Within DFT (r2SCAN), PtSn₂Sr in P2₁/m, No. 11 is found to have a ⟨q_Bader⟩(Sr) of 1.42 e, a ⟨q_Bader⟩(Pt) of -1.45 e and a ⟨q_Bader⟩(Sn) of 0.01 e.
Within DFT (r2SCAN), AlGa₁₂Mg₃ in P4/mmm, No. 123 is found to have a 400–700 nm absorption cross section per volume of a sphere in water in the small-particle limit of 2.9 μm²/μm³ and a 700–1350 nm absorption cross section per volume of a sphere in water in the small-particle limit of 0.69 μm²/μm³.
As₂CoMo in P6₃/mmc, No. 194 was studied in DFT (r2SCAN), where its magnetic moment equals 0.0 Bohr magnetons per atom.
O₈Pb₂Ti₃ in C2/m, No. 12 was studied in r2SCAN+rVV10, where its density-of-states mass md* for holes equals 0.80 m_e, its VB effective density of states at room temperature equals 1.8e+19 per cm³ and its VB1–VB2 splitting equals 0.86 eV.
Cs2LiCrO4 in Cc was studied in r2SCAN+U, where its mean atomic spin moment of chromium including its induced spin density equals 1 Bohr magnetons.
Within DFT (r2SCAN), Cs2ZnO2 in P21/c is found to have an elastic stiffness constant C44 of 10.3 GPa, an elastic stiffness constant C55 of 8.0 GPa, an elastic stiffness constant C66 of 9.5 GPa, an elastic stiffness constant C15 of -1.7 GPa, an elastic stiffness constant C25 of -0.8 GPa and an elastic stiffness constant C35 of -2.2 GPa.
Within DFT (r2SCAN), Pd₂Rh in Immm, No. 71 is found to have a CIELAB lightness L* of 88, a color coordinate a* of 1, a colour coordinate b* of 2 and a C*ab of 2.
Br₅KPb₂ in P2₁/c, No. 14 was studied in r2SCAN+rVV10, where its ⟨q_Bader⟩(K) equals 0.86 e, its ⟨q_Bader⟩(Pb) equals 1.23 e and its ⟨q_Bader⟩(Br) equals -0.66 e.